Simulation summary

| compound | functional | result |
|---|---|---|
| junction between GaSb0.625As0.375 and Al0.8125Ga0.1875As0.5Sb0.5, coherently strained to (001)-oriented InP | HSE06 + spin-orbit coupling | CBO (Al0.8125Ga0.1875As0.5Sb0.5 − GaSb0.625As0.375) 0.415 eV; VBO (GaSb0.625As0.375 − Al0.8125Ga0.1875As0.5Sb0.5) 0.502 eV; computed Eg(GaAs0.375Sb0.625) 0.648 eV; computed Eg(Al0.8125Ga0.1875As0.5Sb0.5) 1.565 eV |
| rhombohedral MgTiO3(10-14)/cubic BN(110) | r²SCAN+rVV10 | work of separation (WoS) 1.70 J/m^2; shortest interfacial contact distance 1.48 angstrom; dipole-induced potential shift at the interface -2.05 eV |